DFT results

We ran DFT-r2SCAN on As1 Ca1 Cu1 O4 [No. 74] and found that its number of 3d electrons per copper atom in filled states is 9.7, its DOS-weighted average of E − E<sub>VBM</sub> over occupied Cu 3d states is -1.42 eV, its number of 4s electrons per arsenic atom in filled states is 0.5, its DOS-weighted average of E − E<sub>VBM</sub> over occupied As 4s states is -10.35 eV, its number of 4p electrons per arsenic atom in filled states is 1.2 and its DOS-weighted average of E − E<sub>VBM</sub> over occupied As 4p states is -6.55 eV.
We ran DFT-r2SCAN on LiZr2(AsO4)3 [R-3c] and found that its number of 2p electrons per oxygen atom in filled states is 5.0 and its DOS-weighted average of E − E<sub>VBM</sub> over occupied O 2p states is -2.19 eV.
We ran r2SCAN+rVV10 on C4H8N2O4 [Pbca] and found that its number of 2p electrons per carbon atom in filled states is 2.2, its DOS-weighted average of E − E<sub>VBM</sub> over occupied C 2p states is -5.86 eV, its number of 1s electrons per hydrogen atom in filled states is 0.6, its DOS-weighted average of E − E<sub>VBM</sub> over occupied H 1s states is -6.14 eV, its number of 2p electrons per oxygen atom in filled states is 4.7 and its DOS-weighted average of E − E<sub>VBM</sub> over occupied O 2p states is -3.10 eV.
We ran DFT-r2SCAN on Li4 O18 [No. 14] and found that its number of 2p electrons per oxygen atom in filled states is 4.0 and its DOS-weighted average of E − E<sub>VBM</sub> over occupied O 2p states is -5.79 eV.
We ran DFT-r2SCAN on Al1 La2 Mg3 Ni2 [No. 8] and found that its number of 3p electrons per aluminum atom in filled states is 2.6 and its occupied Al 3p band centre relative to E<sub>F</sub> is -2.22 eV.
When Au1 Cu1 Ta1 Ti1 [No. 99] is calculated with DFT-r2SCAN, the number of 3d electrons per titanium atom in filled states is 2.9, the occupied Ti 3d band centre relative to E<sub>F</sub> is -2.07 eV, the number of 5d electrons per tantalum atom in filled states is 4.1, the occupied Ta 5d band centre relative to E<sub>F</sub> is -2.40 eV, the number of 3d electrons per copper atom in filled states is 9.6 and the occupied Cu 3d band centre relative to E<sub>F</sub> is -3.67 eV.
When B4 Mn1 Mo1 V2 [No. 25] is calculated with DFT-r2SCAN, the number of 2p electrons per boron atom in filled states is 2.6 and the occupied B 2p band centre relative to E<sub>F</sub> is -4.92 eV.
When Ca1 O4 Rh2 [No. 227] is calculated with DFT-r2SCAN, the number of 4d electrons per rhodium atom in filled states is 7.3, the DOS-weighted average of E − E<sub>VBM</sub> over occupied Rh 4d states is -2.29 eV, the number of 2p electrons per oxygen atom in filled states is 5.0 and the DOS-weighted average of E − E<sub>VBM</sub> over occupied O 2p states is -4.50 eV.
When NaInBr3 [R3] is calculated with r2SCAN+rVV10, the number of 5s electrons per indium atom in filled states is 1.4, the DOS-weighted average of E − E<sub>VBM</sub> over occupied In 5s states is -3.50 eV, the number of 5p electrons per indium atom in filled states is 1.2, the number of 4p electrons per bromine atom in filled states is 5.5 and the DOS-weighted average of E − E<sub>VBM</sub> over occupied Br 4p states is -2.38 eV.
When Au1 Si2 Y2 [No. 12] is calculated with DFT-r2SCAN, the number of 4d electrons per yttrium atom in filled states is 2.2, the occupied Y 4d band centre relative to E<sub>F</sub> is -2.55 eV, the number of 5d electrons per gold atom in filled states is 9.5, the occupied Au 5d band centre relative to E<sub>F</sub> is -5.82 eV, the number of 3p electrons per silicon atom in filled states is 3.1 and the occupied Si 3p band centre relative to E<sub>F</sub> is -3.30 eV.
When NiPt5Al2 [Pbam] is calculated with DFT-r2SCAN, the number of 3d electrons per nickel atom in filled states is 8.7, the occupied Ni 3d band centre relative to E<sub>F</sub> is -1.98 eV, the number of 5d electrons per platinum atom in filled states is 9.0, the occupied Pt 5d band centre relative to E<sub>F</sub> is -3.66 eV, the number of 3p electrons per aluminum atom in filled states is 2.1 and the occupied Al 3p band centre relative to E<sub>F</sub> is -4.97 eV.
When C<sub>3</sub>H<sub>3</sub>N<sub>5</sub>O<sub>4</sub> [No. 14] is calculated with r2SCAN+rVV10, the number of 2p electrons per carbon atom in filled states is 2.4, the DOS-weighted average of E − E<sub>VBM</sub> over occupied C 2p states is -4.86 eV, the number of 1s electrons per hydrogen atom in filled states is 0.7, the DOS-weighted average of E − E<sub>VBM</sub> over occupied H 1s states is -5.64 eV, the number of 2p electrons per oxygen atom in filled states is 4.4 and the DOS-weighted average of E − E<sub>VBM</sub> over occupied O 2p states is -2.75 eV.
We ran r2SCAN+rVV10 on Ga1 S3 Sb1 [No. 62] and found that its number of 4s electrons per gallium atom in filled states is 1.0, its DOS-weighted average of E − E<sub>VBM</sub> over occupied Ga 4s states is -7.35 eV, its number of 4p electrons per gallium atom in filled states is 1.7, its number of 5s electrons per antimony atom in filled states is 1.9, its DOS-weighted average of E − E<sub>VBM</sub> over occupied Sb 5s states is -7.75 eV and its number of 5p electrons per antimony atom in filled states is 2.4.
We ran DFT-r2SCAN on Bi2 O14 Sr3 V3 [No. 2] and found that its number of 2p electrons per oxygen atom in filled states is 4.9 and its occupied O 2p band centre relative to E<sub>F</sub> is -2.35 eV.
When Ba4Zn4Al [P42/n] is calculated with DFT-r2SCAN, the number of 5p electrons per barium atom in filled states is 6.0, the occupied Ba 5p band centre relative to E<sub>F</sub> is -14.27 eV, the number of 3d electrons per zinc atom in filled states is 10, the occupied Zn 3d band centre relative to E<sub>F</sub> is -7.32 eV, the number of 3p electrons per aluminum atom in filled states is 3.6 and the occupied Al 3p band centre relative to E<sub>F</sub> is -1.95 eV.
When As4 Ir3 La2 Pt1 [No. 115] is calculated with DFT-r2SCAN, the number of 5d electrons per platinum atom in filled states is 8.8, the occupied Pt 5d band centre relative to E<sub>F</sub> is -3.77 eV, the number of 4s electrons per arsenic atom in filled states is 1.5, the occupied As 4s band centre relative to E<sub>F</sub> is -12.13 eV, the number of 4p electrons per arsenic atom in filled states is 3.4 and the occupied As 4p band centre relative to E<sub>F</sub> is -4.66 eV.